When the tetragonal Au$_{2}$Cu$_{2}$InSn (1 0 0) surface (I4mm) (8.0 Å thick film) is calculated with LDA, the E$_{vac}$ − E$_{F}$ is 4.83 eV.

When the AlB2-type NbB$_{2}$ (10$\bar{1}$1) surface (16.6 Å thick film) is calculated with r2SCAN, the E$_{vac}$ − E$_{F}$ is 4.36 eV. When NbB2 (P6/mmm) is measured, the work function is 3.65 eV (probably effective work function, thermionic emission).

When the (11-20) surface of AlB2-type VB2 (P6/mmm) (6.0 Å film) is calculated with PBE, the E$_{vac}$ − E$_{F}$ is 5.32 eV. In the lab, VB2 (P6/mmm) shows a work function of 3.95 eV (thermionic constant term, thermionic emission).

When the (001) surface of CaBi2 (Cmcm) (11.3 Å film) is calculated with PBEsol, the E$_{vac}$ − E$_{F}$ is 3.82 eV.

We ran r2SCAN on the (010) surface of Ta3CN2 (Cm) (8.9 Å film) and found that its E$_{vac}$ − E$_{F}$ is 4.58 eV.

When the (10-10) surface of RhCo (R-3m) (3.8 Å film) is calculated with PBEsol, the E$_{vac}$ − E$_{F}$ is 4.50 eV.

When the tetragonal RuIr (1 1 0) surface (P4/mmm) (3.8 Å thick film) is calculated with LDA, the E$_{vac}$ − E$_{F}$ is 5.62 eV.

We ran PBE on an isolated sheet of 1T-TiSe$_{2}$ (P$\bar{3}$m1) (N = 2 layers) and found that its E$_{vac}$ − E$_{F}$ is 5.40 eV.

When a slab cut parallel to the (110) plane of CoAl (thickness ≈ 8 Å, Ti substituted for the outermost Al) is calculated with PBE, the E$_{vac}$ − E$_{F}$ is 4.62 eV.

We ran PBE on the rhombohedral TiAl$_{4}$ (11$\bar{2}$0) surface (R$\bar{3}$m) (7.3 Å thick film) and found that its E$_{vac}$ − E$_{F}$ is 3.76 eV.

We ran PBE on the cubic LaAu$_{2}$Sn (1 1 0) surface (Fm$\bar{3}$m) (5.1 Å thick film) and found that its E$_{vac}$ − E$_{F}$ is 3.63 eV.

We ran PBEsol on the orthorhombic Ru$_{2}$PAs (1 0 0) surface (Pmn2$_{1}$) (9.6 Å thick film) and found that its E$_{vac}$ − E$_{F}$ is 4.94 eV.

We ran r2SCAN on a slab cut parallel to the (010) plane of HfWO$_{4}$ (film thickness ca. 10 Å, Miller indices {110} in the underlying tetragonal lattice, Se substitution at the outermost O positions) and found that its E$_{vac}$ − E$_{F}$ is 4.13 eV.

When the (010) surface of HfPtSi (Pnma) (3.9 Å film) is calculated with r2SCAN, the E$_{vac}$ − E$_{F}$ is 4.43 eV.

We ran PBE on the rhombohedral Pb$_{2}$PF (11$\bar{2}$0) surface (R$\bar{3}$m) (6.2 Å thick film) and found that its E$_{vac}$ − E$_{F}$ is 4.23 eV.

We ran PBE on the monoclinic TiGeSi (0 1 0) surface (C2/c) (16.7 Å thick film) and found that its E$_{vac}$ − E$_{F}$ is 4.51 eV.